Computed values

- rock salt AlN with C on 2.08% of the anion sites and O on 2.08% of the anion sites, Al$_{48}$CN$_{46}$O periodic cell, no epitaxial constraint, relaxed lattice: r²SCAN+rVV10 V/N$_{cation}$ 16.48 Å³
- [Bi(C$_4$H$_5$O$_6$)(H$_2$O)$_7$]²⁺(aq), square antiprismatic, singlet, ligand bound by 1 carboxyl O, protonated at alcohol O ×2 and carboxyl O; ligand, in any protonation state: L-tartrate: B3LYP-D4/C-PCM with no outer waters harmonic frequency of the highest-energy normal mode 3827 cm-1
- surface-hydroxylated m-ZrO$_2$($\bar{1}$11) (4.5 OH_br/nm²), C atom (bonded to 3 H and Ga; C-Ga 1.98 Å) of intact adsorbed GaMe3, 0.75 nm⁻² coverage: r²SCAN ΔSCF on r²SCAN+rVV10 geometries (remark: not checked against measurements; a bond of the surface opens) C 1s binding energy shift with respect to C bound to 3 H and one Ga in gaseous trimethylgallium -1.72 eV, ΔE$_{IS}$(C 1s) vs. C bonded to 3 H and Ga in gaseous GaMe3 -0.81 eV, ΔE$_{FS}$ for C 1s relative to C bonded to 3 H and Ga in gaseous GaMe3 -0.91 eV
- MeSH adsorbed on bare monoclinic HfO2(-111), coverage 0.76 per nm², intact: ωB97M-V//r²SCAN+rVV10 (remark: not checked against measurements; at best metastable, as a reacted form is lower in r2SCAN+rVV10) adsorption energy, negative when adsorption is favourable -1.09 eV